{"compound": "Sr₂CuPBi", "space_group": "P2₁/m, no. 11", "method": "HISS", "cell volume per atom [Å³/atom]": 30}
{"compound": "Pt₃Ge", "space_group": "I4/mcm, no. 140", "system": "pressurized to 9 GPa", "method": "r²SCAN", "cell volume per atom [Å³/atom]": 15}
{"compound": "Rb₂SnPbAsBi", "space_group": "Pm, no. 6", "method": "HSE06", "cell volume per atom [Å³/atom]": 38}
{"compound": "Ti3Co5Al4", "space_group": "Pmm2", "method": "EAM (force field)", "remark": "doubtful: it relaxed to a cell whose proportions differ from the given one's by over 8%", "cell volume per atom [Å³/atom]": 15}
{"compound": "Ru₅Al₂", "space_group": "R3̄m, no. 166", "method": "SevenNet-0 (machine-learned potential)", "cell volume per atom [Å³/atom]": 14}
{"compound": "PtZn₂Ag₂", "space_group": "Cm, no. 8", "method": "GGA-PBEsol", "remark": "doubtful: it relaxed to a cell whose proportions differ from the given one's by over 8%", "cell volume per atom [Å³/atom]": 15}
{"compound": "La₄CoPdN₄", "space_group": "Cmmm, no. 65", "method": "GGA-PBEsol", "cell volume per atom [Å³/atom]": 17}
{"compound": "Y₂CrNiGe₄", "space_group": "Amm2, no. 38", "method": "SevenNet-0 (machine-learned potential)", "remark": "not the ground state", "cell volume per atom [Å³/atom]": 19}
{"compound": "CdI2-type ZrTe₂", "method": "rev-vdW-DF2", "cell volume per atom [Å³/atom]": 30}
{"compound": "Ta₁₅Ru", "space_group": "Pm3̄m, no. 221", "method": "SG4", "cell volume per atom [Å³/atom]": 17}
{"compound": "Ti2V2C3N", "space_group": "R-3m", "method": "r2SCAN+rVV10", "cell volume per atom [Å³/atom]": 9}
{"compound": "Ti₅NbC₂", "space_group": "Pm, no. 6", "method": "PET-OMat-S (machine-learned potential)", "cell volume per atom [Å³/atom]": 15}
{"compound": "Cu₂HgSiO₄", "space_group": "Pmn2₁, no. 31", "system": "-0.75% [010] uniaxial strain", "method": "BEEF-vdW", "cell volume per atom [Å³/atom]": 13}
{"compound": "BaFePtO6", "space_group": "P-31c", "system": "spins alternating (0001) planes", "method": "r²SCAN", "cell volume per atom [Å³/atom]": 14}
{"compound": "Sr₂TaPt₄Si₃", "space_group": "P4̄m2, no. 115", "method": "r²SCAN", "cell volume per atom [Å³/atom]": 19}
{"compound": "Zr₂VSb", "space_group": "P4/mmm, no. 123", "method": "GGA-PBEsol", "cell volume per atom [Å³/atom]": 19}
{"compound": "PbTi₂SnO₆", "space_group": "Fm3̄m, no. 225", "method": "r²SCAN", "cell volume per atom [Å³/atom]": 12}
{"compound": "Pd5Ag2Se", "space_group": "I4mm", "method": "r²SCAN", "cell volume per atom [Å³/atom]": 16}
{"compound": "Ti3Fe4Ga", "space_group": "P4/mmm", "method": "GGA-PBEsol", "cell volume per atom [Å³/atom]": 12}
{"compound": "ScV2", "space_group": "P6/mmm", "system": "+1% biaxial strain in the (0001) plane", "method": "r²SCAN", "cell volume per atom [Å³/atom]": 17}
{"compound": "Pt₄Ni₃", "space_group": "R3, no. 146", "system": "collinear AFM, moments changing sign from one (0001) plane to the next", "method": "GGA-PBEsol", "cell volume per atom [Å³/atom]": 13}
{"compound": "Ge₃SSe₃Te₂", "space_group": "P3m1, no. 156", "system": "(0001) plane strained biaxially by -3.6%", "method": "r2SCAN+D3(BJ)", "cell volume per atom [Å³/atom]": 23}
{"compound": "TaWIr₆", "space_group": "P6̄m2, no. 187", "method": "GGA-PBEsol", "cell volume per atom [Å³/atom]": 14}
{"compound": "Ni₃Te₄", "space_group": "R3̄m, no. 166", "system": "pressurized to 10 GPa", "method": "r²SCAN", "cell volume per atom [Å³/atom]": 18}